DFT results

- amorphous InGaZnO4 of low density (5.53 g/cm³), O atom (bonded to 2 In and 2 Zn; 3.05 Å from the defect) at an O vacancy (charge 0; the missing O was bonded to 2 In and 1 Ga; nearest metals In at 1.5 Å, Ga at 1.7 Å, In at 2.5 Å, Zn at 3.2 Å and In at 3.5 Å): r2SCAN (remark: not checked against measurements; a learned potential made the glass; with the core hole its sign may differ) initial-state O 1s binding-energy shift (relative to its element's mean in the defect-free film) -0.39 eV, initial-state O 1s binding-energy shift (relative to the same atom without the defect) -0.03 eV
- amorphous In-Ga oxide (In:Ga = 1:5), O atom (of a hydroxyl; neighbours Ga at 1.87 Å (which has 5 O), In at 2.19 Å (5 O); H at 0.978 Å; 0.98 Å from the defect) at interstitial H (charge +1; as a hydroxyl; nearest metals Ga at 2.4 Å, Ga at 2.5 Å, In at 2.7 Å, Ga at 2.8 Å and Ga at 3.0 Å): LAK ΔSCF on r²SCAN geometries (remark: a learned potential made the glass; without the cell's charged background, about 0.2 eV higher per unit of positive charge) core-level O 1s binding-energy shift (relative to its element's mean in the defect-free film) 1.46 eV
- Si(100)-(2×1) surface with every surface dimer terminated by one H per atom, etch step (*Ge)2(*SiH)SiH + H2O2(g) → (*Ge)2SiH(OH) + *SiH(OH) (H2O2 breaking the Si-Si dimer bond; Ge in place of two of the site's Si neighbours), 1.18 nm² surface cell: r²SCAN+rVV10 (remark: its electronic state is in doubt; other bonds change too; the etchant has already bound at the start; the saddle may be that of another motion) zero-point correction to the activation barrier (from an intermediate) -0.05 eV, zero-point correction to the transition-state energy (relative to the separated reactants) -0.03 eV
- dissociation of adsorbed CH3N(CH3)CH2C(CH3)O into adsorbed CH3N(CH3)CH2C(CH2)O and an adsorbed H atom on Ni-terminated δ-Ni2Si(100) (axes b < a < c): harmonic transition-state theory on rev-vdW-DF2 (remark: this method missed its lab check on barriers) log10 of the forward rate constant in s⁻¹ (200 °C) 8.8, log10 of the forward rate constant in s⁻¹ (300 °C) 9.4, log10 of the forward rate constant in s⁻¹ (400 °C) 9.8, log10 of the backward rate constant in s⁻¹ (300 °C, per site at unit coverages) 7.8, log10 of the reaction probability per collision from the gas (300 °C) 0.0
- clean Ru(0001) surface, reaction [C4H9S]* + Ru(PhEt)(Et-chd) → [C4H9S]Ru(PhEt)* + Et-chd (Ru(PhEt)(Et-chd) = (1-ethyl-1,4-cyclohexadiene)(ethylbenzene)ruthenium) at a full inhibitor layer of butanethiol (bound by BuSH → C4H9S* + ½ H2; 5.7 per nm²), 1.57 nm² supercell: optB88-vdW//r²SCAN+rVV10 (remark: not checked against measurements; from a constrained structure, not a true saddle; its electronic state is in doubt) transition-state energy (relative to the separated reactants) 6.46 eV, activation barrier (from the adsorbed state) 7.21 eV
- N on O's site in amorphous In2O3, at an O site originally bonded to In at 2.07 Å, In at 2.08 Å, In at 2.14 Å, Fermi level at the conduction band minimum, against ½N2 and ½O2: HSE06 (relaxed in HSE06) (remark: a learned potential made the glass; not checked against measurements, and a related check on crystals missed; one site in one model) formation energy (charge +1) 5.07 eV, formation energy (charge 0) 4.59 eV, formation energy (charge -1) 4.59 eV
- initially bare cubic TaN(100) with 5.2 N per nm² removed and 3 Cl put in place of each, 0.77 nm² surface cell: r²SCAN+rVV10 (remark: a rebuilt layer, which a real surface needn't reach; from a provisional projection; r2SCAN+rVV10's magnetism here may be an artefact; the slab may be too thin; the starting surface has a lower form) mean ICOHP of the intact back bonds to N before the modification (lifted surface Ta bonded to 1 Cl of the added atoms) -3.19 eV, mean ICOHP of the intact back bonds to N after the modification (lifted surface Ta bonded to 1 Cl of the added atoms) -4.21 eV
- SiCl2* → SiCl* + Cl* on O-precovered Co/Si-terminated CoSi(100) (10.2 O/nm²), surface cell area 1.17 nm²: rev-vdW-DF2 (remark: this method missed its lab check on clean surfaces' barriers; the surface itself rearranges; the layer rearranges into a lower form than its reference; an adsorbed state may be short-lived; the layer has a lower arrangement that the search missed; the saddle has no imaginary mode on a rigid slab; may include a further rebuilding of the surface) reverse activation barrier from the separately adsorbed products 0.72 eV
- the gas-phase reaction SiMe3(OMe) + HF → SiMe2F(OMe) + CH4: CCSD(T)//PBE0-D3(BJ) reaction enthalpy at 298 K -160.8 kJ/mol
- gaseous IrFCl⁻, triplet, anion of: chlorofluoroiridium: ωB97X-D3(BJ) Ir-F distance 1.934 Å, Ir-Cl distance 2.248 Å, Cl-Ir-F angle 180 degrees
- isolated tantalum adatom on TiN(111) with NH groups filling all nitrogen sites of the next growth layer: r²SCAN+rVV10 (remark: the adatom is metastable, as it's lower once it enters or rearranges the surface; it has partly or wholly broken a bond of the surface; an idealized termination) distance to the nearest H atom (at its lowest site) 1.83 Å, height above the clean surface's outermost atom (at its lowest site) 0.11 Å, Bader charge (at its lowest site) 2.21 e, magnitude of its Hirshfeld spin moment (at its lowest site) 0.00 μB
- TiSi growth by thermal ALD from sequential pulses of TiCl4 and SiH4 on Si-terminated TiSi(210) (indexed with b < c < a), doses: 10 Pa for 2 s then 100 Pa for 10 s, with 5 s purges: a mean-field microkinetic model on r²SCAN+rVV10//rev-vdW-DF2 (worse than guessing on published processes) (remark: this model missed its lab check; some by-products' volatility is assumed; no growth of TiSi; that may be false, as this functional puts deposition too far uphill) net Si growth per cycle (100 °C) 0.00 atoms/nm², net Ti growth per cycle (100 °C) 0.00 atoms/nm², net Si growth per cycle (200 °C) 0.00 atoms/nm², net Ti growth per cycle (200 °C) 0.00 atoms/nm², net Si growth per cycle (300 °C) 0.00 atoms/nm², net Ti growth per cycle (300 °C) 0.00 atoms/nm²
- amorphous Sn-Zn-O (Sn:Zn = 1:2): r2SCAN (remark: a learned potential made the glass; not checked against measurements; sensitive to soft modes) ionic part of the static dielectric constant 10.8
- AlLa in #63, structure relaxed with r2SCAN, axes chosen so that a > b > c: HSE06 ballistic conductance per area (across the (001) plane) 0.214 ×10¹⁵ S/m², ballistic conductance per area (across the (100) plane) 0.134 ×10¹⁵ S/m², ballistic conductance per area (across the (010) plane) 0.179 ×10¹⁵ S/m², ballistic conductance per area (across the (110) plane) 0.165 ×10¹⁵ S/m², ballistic conductance per area (across the (101) plane) 0.206 ×10¹⁵ S/m², ballistic conductance per area (across the (011) plane) 0.208 ×10¹⁵ S/m²
- aqueous conversion of [As(OH)2(H2O)]⁺ (trigonal pyramidal, singlet) to [As(OH)2(H2O)2]⁺ (seesaw, singlet), atom balance closed with H2O(liq): r²SCAN-D4/SMD//B3LYP-D4 with no outer waters (remark: not checked against measurements) standard Gibbs energy change at 25 °C 0.5 kJ/mol
- low-quartz SiO2 (0001) surface capped with F at 9.7 atoms per nm², etch step (*O)2SiF2 + HF(g) + HF(g) → (*O)SiF3 + *OH + HF(g) (HF breaking the Si-O back bond, with a second HF as the proton's relay), 1.44 nm² surface cell: HSE06-D3(BJ)//r²SCAN+rVV10 with a CCSD(T) cluster correction (remark: r2SCAN+rVV10 missed its lab check on barriers) activation barrier (from the adsorbed state) 1.26 eV, transition-state energy (relative to the separated reactants) 0.79 eV, reverse barrier (from the adsorbed products) 0.99 eV
- splitting of CHOH* into CH* and OH* on the Al3Ti(110) surface with aluminum as the outermost layer: r²SCAN+rVV10//rev-vdW-DF2 (remark: the same calculation in rev-vdW-DF2 missed its lab check) activation barrier from the adsorbed reactant 0.03 eV
- clean Cu(111) surface, butanethiol adsorbed, 0.88 nm² supercell: transition-state theory on rev-vdW-DF2//r²SCAN+rVV10 (remark: this method missed its lab check on desorption) Arrhenius activation energy of molecular desorption (250 °C) 0.82 eV, log10 of the rate constant of molecular desorption in s⁻¹ (150 °C) 7.4, log10 of the rate constant of molecular desorption in s⁻¹ (250 °C) 9.3, log10 of the rate constant of molecular desorption in s⁻¹ (350 °C) 10.6, log10 of the rate constant of molecular desorption in s⁻¹ (450 °C) 11.5
- isolated neutral Ca–La diatomic system, state: lowest found, energy reference: free atoms: scalar-relativistic r²SCAN (remark: not checked against measurements; r2SCAN's free La atom has a configuration that isn't the lowest in CCSD(T)) interaction energy (1.6 Å apart) 18.82 eV, interaction energy (1.8 Å apart) 8.774 eV, interaction energy (2 Å apart) 3.795 eV, interaction energy (2.2 Å apart) 1.472 eV, interaction energy (2.4 Å apart) 0.391 eV, interaction energy (2.6 Å apart) -0.261 eV
- gas-phase reaction SiH3(NEt2) + NH3 → SiH3(NH2) + HNEt2: transition-state theory on ωB97M-V//PBE0-D3(BJ) (remark: not checked against measurements; the barrier from the reactants' complex may be much higher) log10 of the rate per molecule in s⁻¹ under 100 Pa of the co-reactant (200 °C) -10.7, log10 of the rate per molecule in s⁻¹ under 100 Pa of the co-reactant (300 °C) -8.6, log10 of the rate per molecule in s⁻¹ under 100 Pa of the co-reactant (400 °C) -7.1
- the gas-phase dissociative ionization e⁻ + SiBr(OMe)2 → Si(OMe)2 + Br⁺ + 2 e⁻: ωB97M-V//ωB97X-D3(BJ) (remark: not checked against measurements) thermochemical threshold energy at 0 K 13.55 eV
- NiAl in Pm-3m, antisite disorder, long-range order parameter 0.00, where 1 is ordered and 0 random: LDA on PBEsol geometries (remark: the lattice partly rebuilt itself on relaxing; a cell changed shape, which a film might not allow) density of states at the Fermi level 0.45 states/(eV atom), energy above the perfect crystal 0.260 eV/atom
- amorphous mixed oxide of indium, gallium and zinc in the atomic proportions 1:3:6, In atom (bonded to 6 O at 2.12 to 2.36 Å), defect-free, melt-quenched sample 3: LAK on r²SCAN geometries (remark: such values missed their lab check, which had only other elements; a learned potential made the glass) quadrupole coupling C_Q of ¹¹⁵In -175 MHz
- gas-phase dissociative ionization e⁻ + PH2(NHtBu) → PH2 + NHtBu⁺ (rearranged) + 2 e⁻: r²SCAN-D4//ωB97X-D3(BJ) (remark: not checked against measurements) thermochemical threshold energy at 0 K 7.80 eV